Computed values

1. BaRuN3 [Pmc21]: AM05 density of states within about 0.2 eV of the Fermi level 0.254 states/eV per atom
2. InGaSe$_2$ [#123]: r²SCAN density of states within about 0.2 eV of the Fermi level 0.372 states/eV per atom, mean Fermi velocity 8.345 10⁵ m/s
3. Ge$_3$Si$_4$C$_3$ [#160], at 4.5 GPa: TM density of states within about 0.2 eV of the Fermi level 0.159 states/eV per atom
4. Ni3AgCu4 [P2/m]: PBEsol density of states within about 0.2 eV of the Fermi level 0.687 states/eV per atom, spin polarisation near the Fermi level -8.82 %, largest spin moment on one atom 0.093 μB
5. Mg2Co2Ga3 [C2/m], +2% biaxial strain in the (001) plane: LDA density of states within about 0.2 eV of the Fermi level 0.598 states/eV per atom
6. CrMo3C2N2 [P3m1]: PBEsol density of states within about 0.2 eV of the Fermi level 0.373 states/eV per atom, shear modulus (Hill average) 254.7 GPa, Young's modulus (Hill average) 622.2 GPa, elastic constant C11 648.3 GPa, elastic constant C12 190.3 GPa, elastic constant C13 215.4 GPa
7. CoTiVO4 [Cm]: WC density of states within about 0.2 eV of the Fermi level 0.607 states/eV per atom, spin polarisation near the Fermi level -69.88 %, largest spin moment on one atom 2.211 μB
8. Ti$_4$CoCu [#123], +0.5% biaxial strain in the (110) plane: PBEsol density of states within about 0.2 eV of the Fermi level 0.654 states/eV per atom, spin polarisation near the Fermi level -0.38 %, largest spin moment on one atom 0.355 μB, energy relative to the unstrained cell 0.408 meV/atom, mean in-plane stress, positive in tension 0.996 GPa